First-principles data

gas-phase reaction ReCp(C2Me2)(CO)2 → ReCp(CO)2 + butyne, C2Me2: 2-butyne, butyne: 2-butyne / a collision-limit estimate on ωB97M(2)//PBE0-D3(BJ) (remark: not checked against measurements) / log10(k∞,max/s⁻¹) at 200 °C: -5.0 / log10(k∞,max/s⁻¹) at 300 °C: -0.9 / log10(k∞,max/s⁻¹) at 400 °C: 2.0
amorphous Ga-Zn oxide (Ga:Zn = 1:5), Ga atom (bonded to 4 O; 3.88 Å from the defect) at an O vacancy holding one H (charge -1; as H on metal; the missing O was bonded to 4 Zn; nearest metals Zn at 1.4 Å, Zn at 1.6 Å, Zn at 1.8 Å, Zn at 2.2 Å and Zn at 3.6 Å) / r²SCAN (remark: not checked against measurements; a learned potential made the glass; metals trap two of the electrons, and in HSE06 such forms are almost never as stable as charge +1; without the cell's charged background, about 0.2 eV higher per unit of positive charge; with the core hole its sign may differ) / Ga 1s XPS binding energy shift (initial-state approximation) referenced to the mean of all Ga sites in the defect-free film: 0.09 eV / defect-induced initial-state shift in the Ga 1s binding energy of the same atom: -0.04 eV
gas-phase reaction MoOCl4 + HOSiH2OSiH2OH → MoO(OSiH2OSiH2OH)Cl3 + HCl, second reactant: a molecular model of a pair of neighbouring silanols; surface modeled: silica / r²SCAN-D4//ωB97X-D3(BJ) (remark: not checked against measurements; the new group bends back onto the metal, which a surface may not allow) / molar reaction enthalpy Δ_rH at T = 298 K: -53.7 kJ mol⁻¹
N(CH3)2/TiN(100), N/Ti-terminated surface, 1.07 nm² cell / r²SCAN+rVV10//rev-vdW-DF2 (remark: not checked against measurements; the surface itself rearranges; a forced packing, past saturation) / adlayer formation energy per adsorbate at 7.5 nm⁻², from CH4(g), NH3(g) and H2(g): 2.78 eV
a-SiO2 slab with 4.1 surface OH per nm², reaction W(CO)6 → W(CO)5* + CO at a full inhibitor layer of (dimethylamino)trimethylsilane (bound by SiMe3(NMe2) + H* → SiC3H9* + C2H7N; 2.8 per nm²), less one molecule per cell,, 1.45 nm² cell / r²SCAN+rVV10 (remark: not checked against measurements; one patch of a glass that a learned potential made; the slab has a lower form) / transition-state energy relative to the separated reactants: 1.07 eV / activation barrier from the adsorbed state: 1.68 eV / shift of the transition-state energy by the inhibitor, inhibited less uninhibited surface, each at its best site: 0.48 eV / reaction energy with the products still adsorbed, referenced to the separated reactants: 0.71 eV / E(separated products) − E(separated reactants): 0.88 eV
free-standing 2H-MoSe2 monolayer with an adsorbed Ti atom / dielectric-dependent range-separated hybrid r²SCAN / stable defect charge q (E_F = midgap): 0.00 e / upper limit of the stable charge-state range: 2 e / most negative stable charge state: 0.00 e
bilayer of WSSe (S-W-Se from the bottom) in AbA CbC stacking, sites lettered from the bottom, anions in capitals / rev-vdW-DF2 with spin-orbit coupling (remark: not checked against measurements) / E_VBM(K) − E_vac (top side): -4.436 eV / layer 1 contribution to the VBM (layers counted from the bottom): 99 % / layer 2 contribution to the VBM (layers counted from the bottom): 1 % / CB edge position (0.55 of the way from the zone centre to K) vs. top vacuum level: -3.646 eV / CBM weight on layer 1 from the bottom: 7 % / CBM weight on layer 2 from the bottom: 93 %
amorphous InGaZnO4 generated with a cooling rate of 270 K/ps, Zn atom (neighbours O at 1.90, 2.03 and 2.09 Å; H at 1.60 Å; nearest metal Zn at 2.60 Å; 1.6 Å from the defect) at an O vacancy holding one H (charge -1; as H on metal; the missing O was bonded to 1 In, 1 Ga and 2 Zn; nearest metals Zn at 1.8 Å, In at 2.0 Å, Ga at 2.2 Å, Zn at 2.3 Å and In at 3.4 Å) / r²SCAN (remark: not checked against measurements; a learned potential made the glass; it may ionize in a larger cell; metals trap two of the electrons, and in HSE06 such forms are almost never as stable as charge +1; includes a lasting rearrangement of the glass; without the cell's charged background, about 0.2 eV higher per unit of positive charge; with the core hole its sign may differ) / Zn 1s XPS binding energy shift (initial-state approximation) referenced to the mean of all Zn sites in the defect-free film: 0.38 eV / defect-induced initial-state shift in the Zn 1s binding energy of the same atom: 0.34 eV